cleavage of the Ge-H bond of GeH2(SiH3)-H (a cluster model of SiGe) by HF with H3O⁺ in aqueous solution, 3 further explicit waters, etchant at 1 mol/L, its parts already together, direct path with no adduct
functional: r²SCAN-D4/SMD//B3LYP-D4
remark: this method missed its lab check; ωB97M-V's barriers for Ge and SiGe are far above those from measured etch rates
Gibbs free energy of activation ΔG‡ at 25 °C for the greatest climb from the reactants or any previously reached minimum: 122.2 kJ mol⁻¹
lg(k/s⁻¹) per bond from Eyring theory at 25 °C and c(preassociated etchant) = 1 mol/L: -8.6

hydrolytic cleavage of the scandium–oxygen bond of the Sc2O3 model compound ScCl2(H2O)-OSc(OH)2(H2O) by H3O⁺ in aqueous acid, 3 further explicit waters, etchant at 1 mol/L, hydrolysis
functional: ωB97M-V/C-PCM//B3LYP-D4
remark: this method missed its lab check; the metal has fewer neighbors than in many solids, so may react far more easily than its film; the metal may hold too few waters; ωB97M-V's barriers on metals are below measured ones; forms with a further bridge, which can be much lower, were left out
Gibbs free energy of activation ΔG‡ at 25 °C for the greatest climb from the reactants or any previously reached minimum: 66.3 kJ mol⁻¹
log10 k (Eyring, per bond, k in s⁻¹, 25 °C, 1 M etchant): 1.2

aqueous cleavage of the Si-N bond of Si(OPO(OH)2)(OH)2-NHSiH3 (a cluster model of nitride in phosphoric acid) by H2F3⁻, 3 further explicit waters, etchant at 1 mol/L, associative path
functional: ωB97M-V/SMD//B3LYP-D4
remark: this method missed its lab check; ωB97M-V's Si-N barriers are far below those from measured etch rates
Gibbs free energy of activation ΔG‡ at 25 °C for the greatest climb from the reactants or any previously reached minimum: 17.4 kJ mol⁻¹
log10 k (Eyring, per bond, k in s⁻¹, 25 °C, 1 M etchant): 9.7

Si–N bond cleavage in SiF3-N(CH3)SiH3 (a cluster model of SiCN) by HF2⁻ in aqueous solution, 3 further explicit waters, etchant at 1 mol/L, an alternative to the lowest path found, associative path
functional: ωB97M-V/C-PCM//B3LYP-D4
remark: this method missed its lab check; ωB97M-V's Si-N barriers are far below those from measured etch rates
Gibbs free energy of activation ΔG‡ at 25 °C for the greatest climb from the reactants or any previously reached minimum: 39.9 kJ mol⁻¹

aqueous HO2⁻ oxidizing the Si-Si bond of the silicon model cluster SiH3-SiH3, no further explicit waters, etchant at 1 mol/L, an alternative to the lowest path found, multistep oxidation
functional: DLPNO-CCSD(T)/CBS//B3LYP-D4 plus ωB97M-V/SMD solvation
remark: this method missed its lab check; with so few waters the barrier may be far off
Gibbs free energy of activation ΔG‡ at 25 °C for the greatest climb from the reactants or any previously reached minimum: 31.3 kJ mol⁻¹

hydrolysis of the Ge–Si bond in the SiGe cluster model Ge(OH)F2-SiH3 by H2O in aqueous solution, 3 further explicit waters, in pure water, an alternative to the lowest path found, associative path
functional: ωB97M-V/SMD//B3LYP-D4
remark: this method missed its lab check; rough, as a constrained structure stands in for a saddle; ωB97M-V's barriers for Ge and SiGe are far above those from measured etch rates
Gibbs free energy of activation ΔG‡ at 25 °C for the greatest climb from the reactants or any previously reached minimum: 197.1 kJ mol⁻¹

the aqueous cleavage of the Si-O bond of Si(OH)2F-OSiH3 (a cluster model of SiO2) by HF, 4 further explicit waters, etchant at 1 mol/L, associative path
functional: DLPNO-CCSD(T)/CBS//B3LYP-D4 plus ωB97M-V/SMD solvation
remark: this method missed its lab check
Gibbs free energy of activation ΔG‡ at 25 °C for the greatest climb from the reactants or any previously reached minimum: 48.7 kJ mol⁻¹
log10 k (Eyring, per bond, k in s⁻¹, 25 °C, 1 M etchant): 4.3

Si–C bond cleavage by aqueous NH2O⁻ in the low-k organosilicate cluster model Si(OH)2F-CH3, 3 further explicit waters, etchant at 1 mol/L, associative path
functional: LC-ωPBE-D3(BJ)/SMD//B3LYP-D4
remark: this method missed its lab check; B3LYP-D4 and ωB97M-V disagree, so the saddle may be misplaced
Gibbs free energy of activation ΔG‡ at 25 °C for the greatest climb from the reactants or any previously reached minimum: 147.7 kJ mol⁻¹
log10 k (Eyring, per bond, k in s⁻¹, 25 °C, 1 M etchant): -13.1

the aqueous oxidation of the Ge-Si bond of GeH(OH)2-SiH3 (a cluster model of SiGe) by H2O2, 3 further explicit waters, etchant at 1 mol/L, multistep oxidation
functional: ωB97M-V/C-PCM//B3LYP-D4
remark: this method missed its lab check; ωB97M-V's barriers for Ge and SiGe are far above those from measured etch rates
Gibbs free energy of activation ΔG‡ at 25 °C for the greatest climb from the reactants or any previously reached minimum: 76.5 kJ mol⁻¹
log10 k (Eyring, per bond, k in s⁻¹, 25 °C, 1 M etchant): -0.6

aqueous-phase Al–O bond scission in the Al2O3 cluster model Al(OH)2(H2O)-OAl(OH)2(H2O) by CH3COOH, 3 further explicit waters, etchant at 1 mol/L, a path on which the metal first binds the new group
functional: ωB97M-V/C-PCM//B3LYP-D4
remark: this method missed its lab check; the metal has fewer neighbors than in many solids, so may react far more easily than its film; the metal may hold too few waters; ωB97M-V's barriers on metals are below measured ones; forms with a further bridge, which can be much lower, were left out
Gibbs free energy of activation ΔG‡ at 25 °C for the greatest climb from the reactants or any previously reached minimum: 57.9 kJ mol⁻¹
log10 k (Eyring, per bond, k in s⁻¹, 25 °C, 1 M etchant): 2.7

aqueous cleavage of the Si-N bond of SiCl(OH)2-NHSiH3 (a cluster model of nitride with leftover Cl) by water (helped by NH3), 3 further explicit waters, etchant at 1 mol/L, associative path
functional: LC-ωPBE-D3(BJ)/SMD//B3LYP-D4
remark: this method missed its lab check; ωB97M-V's Si-N barriers are far below those from measured etch rates
Gibbs free energy of activation ΔG‡ at 25 °C for the greatest climb from the reactants or any previously reached minimum: 60.5 kJ mol⁻¹
log10 k (Eyring, per bond, k in s⁻¹, 25 °C, 1 M etchant): 2.2

Si–Br bond-breaking reaction of Si(SiH3)3–Br, a cluster model for Si following halogen-based etching, with HF2⁻(aq), 6 further explicit waters, etchant at 1 mol/L, associative path
functional: ωB97M-V/SMD//B3LYP-D4
remark: this method missed its lab check
Gibbs free energy of activation ΔG‡ at 25 °C for the greatest climb from the reactants or any previously reached minimum: 20.9 kJ mol⁻¹
log10 k (Eyring, per bond, k in s⁻¹, 25 °C, 1 M etchant): 9.1
log10 of the dilute-limit bimolecular TST rate constant per bond in M⁻¹ s⁻¹ at 25 °C: 9.1